Calculated properties

With r2SCAN meta-GGA, we obtain for D022 MoNi3 a D(E) averaged from about 0.2 eV below to about 0.2 eV above EF of 0.716 states/eV per atom and a mean carrier speed at the Fermi energy of 3.218 10⁵ m/s.

Calculations on the (311) face of fluorite-type AuIn2 (11.8 Å film) with HSE06 hybrid DFT yield a D(E) averaged from about 0.2 eV below to about 0.2 eV above EF of 0.400 states/eV per atom.

With r2SCAN meta-GGA, we obtain for a thin (100)-oriented layer of Ir4Al (about 9 Å thick ({310} on the underlying cubic axes)) a D(E) averaged from about 0.2 eV below to about 0.2 eV above EF of 0.813 states/eV per atom.

With DFT (PBEsol), we obtain for the (10-11) surface of CaMg6Zn6 in P6/mmm (12.6 Å film) (remark: doubtful) a D(E) averaged from about 0.2 eV below to about 0.2 eV above EF of 0.364 states/eV per atom.

Calculations on the (001) face of Ta2PtPd4 in C2/m (12.6 Å film) with r2SCAN meta-GGA yield a D(E) averaged from about 0.2 eV below to about 0.2 eV above EF of 0.464 states/eV per atom.

With HSE06 hybrid DFT, we obtain for the (11-20) surface of La3Pd2Ag in R-3c (11.5 Å film) a D(E) averaged from about 0.2 eV below to about 0.2 eV above EF of 0.755 states/eV per atom.

Calculations on the (10-10) surface of SrPd2In in P63/mmc (7.9 Å film) with GAM (remark: doubtful) yield a D(E) averaged from about 0.2 eV below to about 0.2 eV above EF of 0.524 states/eV per atom.

Calculations on ZrPd2Si2 in Cmc2_1 with DFT (PBEsol) yield a D(E) averaged from about 0.2 eV below to about 0.2 eV above EF of 0.385 states/eV per atom, a Hill shear modulus of 69.67 GPa, a polycrystalline Young's modulus (Hill) of 184.7 GPa, a VRH Poisson's ratio of 0.325, a longitudinal acoustic velocity (polycrystalline average) of 5.917 km s⁻¹ and a transverse acoustic velocity vT in polycrystalline form of 3.010 km s⁻¹.